Computed values

Task: estimate the r2SCAN+rVV10 result for Tl$_{3}$OCl (space group P6$_{3}$/mmc).
Answer: bulk modulus B$_{0}$ 31 GPa

Task: estimate the r2SCAN+rVV10 result for monoclinic K3Ca2US6 (space group C2/m).
Answer: calcium electric field gradient (V$_{zz}$) 0.99 ×10²¹ V/m², electric field gradient asymmetry η at the calcium nucleus 0.09, modulus of the calcium nuclear quadrupole coupling e²Qq/h 0.978 MHz and frequency of the uppermost Ca NQR line 0.209 MHz

Task: estimate the DFT-r2SCAN result for Mn$_{4}$AuGaN$_{2}$ (space group P-6m2).
Answer: average partial charge on manganese by Bader partitioning 1.08 e, average partial charge on gold by Bader partitioning -0.71 e, average partial charge on gallium by Bader partitioning -0.41 e and average partial charge on nitrogen by Bader partitioning -1.60 e

Task: estimate the r2SCAN+U result for Sr2UO4 (space group Pbam).
Answer: electron effective mass m* 0.78 m_e

Q: What does r2SCAN+rVV10 shifted to the HSE06 gap give for Cs$_{2}$NaSbBr$_{6}$ (space group Fm-3m)?
A: The optical absorption edge at 10 μm⁻¹ (direct transitions only) is 3.54 eV, the optical absorption coefficient for vertical transitions at a wavelength of 589 nm is 0.00 per μm and the ideal solar cell efficiency η (thickness L = 0.5 μm, direct absorption) is 1.5 %.

Task: estimate the r2SCAN+rVV10 result for Na$_{4}$VS$_{4}$ (space group I-42m).
Answer: electron effective mass m* 5.50 m_e

Task: estimate the DFT-r2SCAN result for Ni$_{3}$IrZn$_{4}$ (space group Pmmm).
Answer: average partial charge on nickel by Bader partitioning -0.17 e, average partial charge on iridium by Bader partitioning -0.85 e and average partial charge on zinc by Bader partitioning 0.34 e

Q: What does r2SCAN+U give for GeV(BO$_{3}$)$_{2}$ (space group R-3)?
A: The shear modulus of elasticity is 108 GPa, the modulus of elasticity in tension is 270 GPa, the Poisson's ratio σ is 0.25, the density is 4.46 g/cc, the bulk modulus B is 170 GPa and the universal elastic anisotropy index is 0.80.

Q: What does DFT-HSE06 give for monoclinic CsDyMo2O8 (space group P2/c) (remark: 4f levels left out)?
A: The computed bandgap is 5.0 eV.

Q: What does DFT-r2SCAN give for FeCoP6 (space group C2/m)?
A: The logarithmic derivative of the magnetic moment with respect to volume is 2.32 and the bulk modulus B is 146 GPa.

Q: What does r2SCAN+rVV10 give for C4H14Br4N2Pb (space group P-1)?
A: The number of 6p electrons per lead atom in filled states is 1.2, the barycentre of the filled part of the Pb 6p band referenced to the valence band edge E$_{v}$ is -2.78 eV, the number of 2p electrons per carbon atom in filled states is 3.0, the barycentre of the filled part of the C 2p band referenced to the valence band edge E$_{v}$ is -5.47 eV, the number of 4p electrons per bromine atom in filled states is 5.5 and the barycentre of the filled part of the Br 4p band referenced to the valence band edge E$_{v}$ is -1.75 eV.

Task: estimate the DFT-r2SCAN result for Zr$_{3}$AuC (space group Cmcm).
Answer: bulk modulus B$_{0}$ 149 GPa

Task: estimate the DFT-HSE06 result for Ce$_{4}$ThN$_{5}$H$_{4}$ (space group I-4).
Answer: computed bandgap 0.3 eV

Task: estimate the DFT-r2SCAN result for HfCoSn (space group F-43m).
Answer: magnetic moment per atom 0.0 μB/atom

Task: estimate the DFT-r2SCAN result for Na$_{7}$Ta(SO$_{4}$)$_{6}$ (space group R-3).
Answer: computed bandgap 4.2 eV

Task: estimate the r2SCAN+rVV10 result for Sr2MgAsP (space group Cmc21).
Answer: bulk modulus B$_{0}$ 46 GPa

Task: estimate the DFT-r2SCAN result for LiPSeS2 (space group C2/m).
Answer: electron effective mass m* 1.30 m_e

Task: estimate the DFT-r2SCAN result for Rb$_{2}$Zn$_{3}$PdF$_{12}$ (space group R-3m).
Answer: Pd–F nearest-neighbor distance 1.92 angstrom, Zn–F nearest-neighbor distance 1.96 angstrom and Rb–F nearest-neighbor distance 2.91 angstrom

Task: estimate the DFT-r2SCAN result for Y$_{2}$ZnGa$_{3}$ (space group Pmm2).
Answer: bare intraband plasma frequency ħω_p 4.75 eV, smallest eigenvalue of the unscreened plasma frequency tensor 4.04 eV, lowest-energy plasmon 14.30 eV, Q$_{LSP}$ (−ε′/ε″) at 633 nm 0.02, absorptance averaged over the solar spectrum in the opaque limit 45 % and fraction of daylight transmitted by a 10-nm-thick film 32 %

Q: What does DFT-r2SCAN give for Hf$_{2}$NiAl$_{8}$ (space group P4/mmm)?
A: The ⟨ε$_{2}$^inter⟩ (800–2500 nm) is 42.

Q: What does r2SCAN+rVV10 give for C$_{14}$H$_{10}$N$_{2}$O (space group P-1)?
A: The average partial charge on carbon by Bader partitioning is 0.19 e, the average partial charge on hydrogen by Bader partitioning is 0.12 e, the average partial charge on oxygen by Bader partitioning is -1.26 e and the average partial charge on nitrogen by Bader partitioning is -1.33 e.

Q: What does DFT-r2SCAN give for LaNiIn (space group Pnma)?
A: The bare intraband plasma frequency ħω_p is 2.48 eV, the smallest eigenvalue of the unscreened plasma frequency tensor is 2.01 eV, the lowest-energy plasmon is 12.23 eV, the absorptance averaged over the solar spectrum in the opaque limit is 42 %, the fraction of daylight transmitted by a 10-nm-thick film is 20 % and the bandwidth of hyperbolic dispersion is 0.00 eV.

Task: estimate the DFT-HSE06 result for Sr5NbN5 (space group Pbcm).
Answer: computed smallest direct band-gap energy E$_{g}$,dir 2.10 eV and computed E$_{g}$^SOC 2.08 eV

Task: estimate the r2SCAN+rVV10 result for K$_{2}$C$_{4}$O$_{2}$S$_{2}$·2H$_{2}$O (space group P2$_{1}$/c).
Answer: B/G 2.04, longitudinal wave velocity 3.92 km s⁻¹, shear sound velocity 2.14 km s⁻¹, average sound velocity 2.38 km s⁻¹, Debye temperature T$_{D}$ 295 K and minimum lattice contribution to the thermal conductivity 0.79 W/m·K